First-principles data

compound  case  functional  remark  mean initial-state C 1s core-electron binding energy shift (ΔCEBE) induced by the defect on 3 atoms lying 2.0 Å from its centre [eV]  defect-induced initial-state C 1s CLS of a single atom at 2.3 Å from the centre of the defect [eV]  mean initial-state Si 2p core-electron binding energy shift (ΔCEBE) induced by the defect on 3 atoms lying 3.0 Å from its centre [eV]  defect-induced initial-state C 1s CLS of a single atom at 3.0 Å from the centre of the defect [eV]  initial-state ΔBE(Si 2p) due to the defect (avg. of 4 atoms, lower ΔBE of 2 site types 3.1 Å from defect center) [eV]  defect-induced Si 2p BE shift without final-state effects (mean of 2 atoms 3.1 Å from the defect center, higher signed value of the 2 site types there) [eV]
SiO₂/4H-SiC (polar faces)  Si vacancy with added 3 H (charge -1; 3.4 Å into the 4H-SiC from the interface at the Si face (0001) of 4H-SiC; nearest its centre are H at 1.0 Å, H at 1.0 Å and H at 1.0 Å) in a stack  PBEsol on HSE06 geometries  atoms' shifts narrowly missed their lab check; one small model of the interface  -0.75  -1.91  -0.40  -0.18  -0.48  -0.45